Simulation summary

ilmenite NiTiO3 [R-3], Ag substituting for Ni, 1 in 8
functional: GGA-PBEsol
remark: not the ground state
substitution energy: 2.1 eV